First-principles data

Ge9Si2C (P3m1, No. 156), Va_Ge⁰ (site 7 of 9), supercell size: 48 atoms, reference: pure elements by r²SCAN+rVV10 (remark: doubtful: it includes the strain energy of another functional's geometry) -> formation energy 2.17 eV